{"formula": "Ni4Cu3Al7", "sg": "Amm2, no. 38", "case": "Zn-on-Ni substitution (ZnNi) (site 3 of 4), 25% Zn", "xc": "HSEsol", "density of states within about 0.4 eV of the Fermi energy [states/eV per atom]": 0.212}